Computed values

crystal; space group; case; method; result
monoclinic Tl7CuS8O24F8; Cm, no. 8; -; DFT-HSE06; "calculated Eg^SOC 4.70 eV; density ρ 4.40 g/cm³; E_hull (compound itself excluded from the hull) 17 meV/atom"
monoclinic K2GeTe4; P2_1/c, no. 14; (210)-oriented surface; r²SCAN+rVV10; E_surf 0.24 J/m^2
cubic In3Ga5O12; Ia-3d, no. 230; Al_i; the study of a defect (r²SCAN, against HSE06's band edges); "defect formation energy E_f (EF at midgap, most favorable chemical potentials) -1.36 eV; interstitial E_f at EF = Eg/2 (elemental chemical potential) -5.00 eV"
tapiolite iron(II) tantalate; -; -; DFT-HSE06; calculated minimum direct band gap 2.54 eV
Ta3AlC2 MAX phase; -; (10-10)-oriented surface; DFT-r2SCAN; E_surf 2.28 J/m^2
tetragonal ZnBeSe2; I-42d, no. 122; -; r²SCAN+rVV10, without spin-orbit coupling, at 300 K; "electron density-of-states effective mass 0.42 m0; hole DOS mass 1.34 m0"
hexagonal GdFe4B; P6/mmm, no. 191; (11-20)-oriented surface; DFT-r2SCAN; WF 3.72 eV
trigonal BaZrTeO6; P-31c, no. 163; -; r²SCAN+rVV10; formation energy per atom -2.58 eV/atom